DFT-HSE06 gives Co4NiPtGa6 (I4/mmm) a formation enthalpy of -0.2 eV/atom.